DFT results

With r2SCAN+rVV10, we obtain for a (0001) slab of tripotassium arsenide (P6$_{3}$/mmc) (terminated by K over KAs) a half the trace of the surface stress tensor (tensile positive) of 0.6 N/m.
Calculations on a (0001) slab of Tm$_{6}$ReO$_{12}$ (R$\bar{3}$) (terminated by 3 O over 3 O and 3 Tm, from the bulk band edges) with r2SCAN (remark: 4f levels left out) yield an electron affinity (EA) of 3.9 eV.
With r2SCAN, we obtain for a (110) slab of L12 Ni$_{3}$Ge (terminated by half a layer of NiGe over 2 Ni) a surface energy σ of 2.1 J m⁻².
With r2SCAN, we obtain for a (100) slab of Sr$_{3}$Sn$_{2}$O$_{7}$ (Cmcm) (terminated by O over Sr) a filled surface-state position with respect to the VB maximum of 0.16 eV and a half the trace of the surface stress tensor (tensile positive) of 1.1 N/m.
Calculations on a (10$\bar{1}$) slab of Ti$_{6}$N$_{5}$ (C2/m) (terminated by Ti over Ti$_{4}$N$_{5}$) with r2SCAN yield a surface relaxation Δz of the outer Ti atoms (relative to the slab center, outward positive) of -0.18 Å.
Calculations on a (101) slab of indium monobismuthide (P4/nmm) (terminated by In over Bi) with r2SCAN+rVV10 yield a vacuum work function of 4.1 eV.
With r2SCAN, we obtain for the (-221) surface of Mg4TiN4 (P-1) (ending in Mg4TiN4 over Mg4TiN4, from the bulk band edges) an electron affinity (EA) of 2.0 eV.
Calculations on the Sn$_{Sr}$ defect in distrontium stannate (Cmce) (at the allowed chemical potentials that minimize its formation energy) with r2SCAN with HSE06 band edges (remark: further charges may be stable) yield an E$_{f}$(q = +2, E$_{F}$ = E$_{VBM}$) of -3.28 eV, an E$_{f}$(q = +1, E$_{F}$ = E$_{VBM}$) of -0.51 eV and an E$_{f}$(q = 0, E$_{F}$ = E$_{VBM}$) of 1.55 eV.
Calculations on a (110) slab of GdLuO$_{3}$ (Pnma) (terminated by Gd (out of GdO) over O, O (out of GdO), O, 2 Lu, O, GdO, O, O, GdO and O, from the bulk band edges) with r2SCAN yield an electron affinity (EA) of -0.1 eV.
Calculations on a (100) slab of monoclinic monocalcium gallate (terminated by O over Ca, from the bulk band edges) with r2SCAN yield an electron affinity (EA) of 3.2 eV.
With r2SCAN+rVV10 with HSE06 band edges, we obtain for Ni on Te's site in In2TeSe4 (I4/m) (in the growth that favours it most) (remark: further charges may be stable) an E$_{f}$(q = 0, E$_{F}$ = E$_{VBM}$) of 1.01 eV, an E$_{f}$(q = -1, E$_{F}$ = E$_{VBM}$) of 2.61 eV and an E$_{f}$(q = -2, E$_{F}$ = E$_{VBM}$) of 5.46 eV.
Calculations on a (130) slab of Ba$_{2}$NbF$_{8}$ (Cm) (terminated by F over 2 F and, on the other side, terminated by F over F) with r2SCAN yield an average surface formation energy of 0.38 J m⁻², a filled surface-state position with respect to the VB maximum of 0.42 eV and a mean surface stress (f$_{xx}$ + f$_{yy}$)/2 (tension positive) of 0.4 N/m.
Calculations on the C$_{O}$-Va$_{O}$ associate in bixbyite diindium trioxide with HSE06 (remark: C_O–v_O(+8) may not be converged; the host may rearrange around C_O–v_O(+8); C_O(+6) may not be converged) yield a pairing energy for (C$_{O}$-Va$_{O}$)$^{+8}$ from C$_{O}^{+6}$ + Va$_{O}^{+2}$ (positive means attraction) of -2.73 eV.
With r2SCAN, we obtain for a (30$\bar{1}$) slab of ordered Cd$_{0.5}$Zn$_{0.5}$S (Cm) (terminated by S over Cd$_{2}$Zn$_{2}$S$_{3}$, from the bulk band edges) a VBM depth below vacuum of 6.2 eV.
With r2SCAN with HSE06 band edges, we obtain for the P$_{Al}$ defect in zinc-blende aluminum monophosphide (F$\bar{4}$3m) (at the allowed chemical potentials that minimize its formation energy) a defect formation enthalpy with the Fermi energy at midgap of 1.43 eV.
Calculations on N on Se's site in SrCaTeSe (R3m) with HSE06 (remark: further charges may be stable) yield an ε(+1/0) − E$_{v}$ of 0.02 eV, an E$_{c}$ − ε(+1/0) of 2.40 eV, an ε(0/-1) − E$_{v}$ of 0.64 eV and an E$_{c}$ − ε(0/-1) of 1.77 eV.
With r2SCAN, we obtain for the (0001) surface of ScZrAu2Ga2 (P-6m2) (ending in Sc over Au and, on the other side, ending in Au over Ga) an average surface formation energy of 1.31 J m⁻² and a mean surface stress (f$_{xx}$ + f$_{yy}$)/2 (tension positive) of 0.2 N/m.
Calculations on the As$_{Ge}$ defect in trirutile-type lithium hexafluorogermanate with r2SCAN with HSE06 band edges (remark: further charges may be stable) yield a spectral width of the emission at T = 300 K (h⁺ capture, initial q = -1) of 0.91 eV.
With r2SCAN with HSE06 band edges, we obtain for the Va$_{Cu}$ defect in YCuOSe (P4/nmm) (at the allowed chemical potentials that minimize its formation energy) an E$_{f}$(q = 0, E$_{F}$ = E$_{VBM}$) of 0.69 eV and an E$_{f}$(q = -1, E$_{F}$ = E$_{VBM}$) of 0.74 eV.
With r2SCAN+U, we obtain for a substitutionally disordered alloy of GdV$_{0.375}$Al$_{0.625}$O$_{3}$ (Pnma) a mean V–O NN distance of 2.00 Å and a mean Al–O NN distance of 1.92 Å.
With HSE06, we obtain for Ga on Mg's site in MgO (Fm-3m) an ε(+1/-1) − E$_{v}$ of 5.68 eV and an E$_{c}$ − ε(+1/-1) of 0.86 eV.
Calculations on the Va$_{S}^{0}$ defect in 1T-tantalum carbosulfide (S-rich limit) with r2SCAN+rVV10 yield a formation energy without structural relaxation of 3.00 eV and a total magnetic moment change ΔM of 0.0 Bohr magnetons.
Calculations on a (110) slab of Rb$_{3}$BP$_{2}$ (C2/c) (terminated by RbP over Rb, from the bulk band edges) with r2SCAN+rVV10 yield an electron affinity (EA) of 0.9 eV.
With r2SCAN+rVV10 with HSE06 band edges, we obtain for the P$_{S}$ defect in Rb$_{2}$Pt$_{3}$S$_{4}$ (Fmmm) a no. of unpaired electrons for defect charge +1 of 0.00, a no. of unpaired electrons for defect charge 0 of 1 and a no. of unpaired electrons for defect charge -1 of 0.00.
Calculations on the Cu$_{i}$ defect in Cs(NH$_{3}$)NH$_{2}$ (Pnma) (host decomposition products as atomic reservoirs) with r2SCAN with HSE06 band edges yield a defect formation enthalpy with the Fermi energy at midgap of 0.89 eV.
Calculations on a (001) slab of tetragonal SmMg2H7 (P41212, #92) (H termination above half a layer of H, Mg and SmH3, from the bulk band edges) with r2SCAN (remark: 4f levels left out) yield an electron affinity (EA) of 3.2 eV.
Calculations on a (103) slab of YbPd$_{2}$Si$_{2}$ (I4/mmm) (terminated by Pd over Si) with r2SCAN yield a surface relaxation Δz of the outer Pd atoms (relative to the slab center, outward positive) of -0.24 Å.
With HSE06, we obtain for the Va$_{S}$ defect in Cu$_{4}$Zr$_{7}$S$_{16}$ (R3m) (9b (0.17, 0.83, 0.02)) (remark: further charges may be stable) an ε(+2/+1) − E$_{v}$ of 1.06 eV, an E$_{c}$ − ε(+2/+1) of 0.03 eV, an ε(+1/0) − E$_{v}$ of 1.09 eV and an E$_{c}$ − ε(+1/0) of 0.00 eV.
With r2SCAN with HSE06 band edges, we obtain for the Dy$_{Nb}$ defect in double perovskite Sr$_{2}$DyNbO$_{6}$ (remark: further charges may be stable; 4f levels left out) an ε(0/-1) − E$_{v}$ of 1.19 eV, an E$_{c}$ − ε(0/-1) of 3.68 eV, an ε(-1/-2) − E$_{v}$ of 1.30 eV and an E$_{c}$ − ε(-1/-2) of 3.57 eV.
With r2SCAN, we obtain for a (010) slab of Ga$_{3}$BN$_{4}$ (Cm) (terminated by Ga$_{3}$BN$_{4}$ over Ga$_{3}$BN$_{4}$) a calculated band gap at the surface of 2.34 eV.
Calculations on the (110) surface of TaNiGa (F-43m) (ending in TaNiGa over TaNiGa) with r2SCAN yield a surface energy σ of 2.8 J m⁻².
With HSE06, we obtain for the N$_{S}$ defect in MgCd$_{2}$S$_{3}$ (Imm2) (2b (0, 0.5, 0.27)) (remark: further charges may be stable) an ε(+3/+2) − E$_{v}$ of 0.10 eV, an E$_{c}$ − ε(+3/+2) of 2.68 eV, an ε(+2/+1) − E$_{v}$ of 0.59 eV, an E$_{c}$ − ε(+2/+1) of 2.19 eV, an ε(+1/-1) − E$_{v}$ of 0.81 eV and an E$_{c}$ − ε(+1/-1) of 1.97 eV.